Computed values

Within PBEsol+DMFT, Cr2GeN (space group P63/mmc) is found to have a largest long-lived d-shell local moment in the paramagnetic state of 2.056 μB and a largest instantaneous d-shell magnetic moment of 2.747 μB.
Nb2Mo2CN3 (space group P3m1) (external pressure of 1.5 GPa) was studied in r2SCAN, where its a equals 2.917 angstrom, its unit-cell parameter c equals 11.49 angstrom, its mass per unit volume equals 8.470 g/cm^3, its mean nearest-neighbour distance equals 2.178 angstrom, its smallest first-neighbour distance of carbon equals 2.218 angstrom and its longest C–neighbour distance in the first coordination sphere equals 2.222 angstrom.
Within MACE-MPA-0+D3(BJ) (machine-learned potential), Ag2CdSnSe3Te (space group Cm) (remark: without LO-TO splitting) is found to have a highest-frequency Γ mode without LO–TO splitting of 203 1/cm.
Within PET-OMat-S (machine-learned potential), MnAs2O6 (space group P-31m) is found to have a V/N of 11.0 A^3/atom.
C6H12Bi2O8 (space group P-1) was studied in rVV10 (remark: without LO-TO splitting), where its highest-frequency Γ mode without LO–TO splitting equals 3496 1/cm.
Within HSE06, ErPdAs2 (space group P4/nmm) (on the lattice of UPdAs2) is found to have a total magnetic moment per atom of 0.62 μB per atom.
NbTe4 (space group P4/mcc) (under biaxial strain of -0.75% in the (100) plane) was studied in BLYP, where its calculated energy band gap equals 0.00 eV. In experiments on unstrained NbTe4 (P4/mcc), the band gap is 0 eV (metallic, no gap).
LiF5 (space group I4_1/amd) was studied in PBEsol, where its V/N equals 11.5 A^3/atom.
Within SevenNet-l3i5 (machine-learned potential), BaLaCuS2Se (space group Cmcm) (under biaxial strain of +1.5% in the (100) plane) is found to have a V/N of 27.5 A^3/atom.
Pt3AuSn8 (space group R-3) (at 3 GPa) was studied in r2SCAN, where its a equals 9.241 angstrom, its unit-cell parameter c equals 11.30 angstrom, its mass per unit volume equals 10.33 g/cm^3, its mean nearest-neighbour distance equals 2.672 angstrom, its smallest first-neighbour distance of platinum equals 2.654 angstrom and its longest Pt–neighbour distance in the first coordination sphere equals 2.698 angstrom.
Within HSE06@PBE, BeZnTe2 (space group P-4m2) (under biaxial strain of -1.5% in the (001) plane) is found to have a calculated minimum direct energy gap of 2.769 eV.
Within HSE06, Zr3AlO (space group Cmcm) is found to have a V/N of 17.1 A^3/atom.
Within LDA, C6H10INO2 (space group P-1) (at 2 GPa) is found to have an electron effective mass m* of 2.77 m₀.
Within PBEsol, Al8P5As3 (space group Pm) is found to have a formation energy from the elements of -0.52 eV/atom.
C10H15N3S8 (space group P1) was studied in rVV10, where its lowest zone-center optical phonon frequency (negative if imaginary) equals 39.06 1/cm.
Within LDA, LiGa3 (space group Pm-3m) is found to have a formation energy from the elements of -0.21 eV/atom.
CdZn2O3 (space group P3m1) ((10-10) biaxial strain, ε∥ = +2.25%, ε⊥ = 0) was studied in HSE06, where its calculated energy band gap equals 1.16 eV.
Cd3S2Se (space group P-4m2) was studied in r2SCAN, where its V/N equals 26.6 A^3/atom.
Within r2SCAN+D4, C7H7NO2S4 (space group P21/c) is found to have an electron effective mass m* of 3.51 m₀.
SrAuSn3 (space group I4mm) was studied in r2SCAN, where its V/N equals 27.8 A^3/atom.
Within HSE06, Si4Ge3Sn (space group Amm2) (external pressure of 4 GPa) is found to have a longest Sn–neighbour distance in the first coordination sphere of 2.505 angstrom and a relative volume change of -4.495 %.
Within r2SCAN, Ag2InSbSe4 (space group Cccm) is found to have a formation energy from the elements of -0.33 eV/atom.
Pt2SnSi (space group P2_1/m) was studied in r2SCAN-L (remark: doubtful: it includes the strain energy of another functional's geometry), where its formation energy from the elements equals -0.52 eV/atom.
C2H8CdI2N4Se2 (space group P2_1/c) was studied in r2SCAN+rVV10, where its calculated energy band gap equals 3.41 eV.